First-principles data

Ba1 Ge2 La1 Zn2 (P-3m1, no. 164) was studied in DFT (r2SCAN) (remark: metallic, and in good metals electrons carry most of the heat), where its κel at room temperature from the Wiedemann–Franz relation equals 6.5 W m-1 K-1, its Pugh ratio (K/G) equals 1.38, its longitudinal wave velocity equals 4.39 km s⁻¹, its S-wave velocity VS equals 2.66 km s⁻¹, its average sound speed v_avg equals 2.94 km s⁻¹, its Debye temperature θD equals 299 K and its minimum lattice contribution to the thermal conductivity equals 0.63 W m-1 K-1.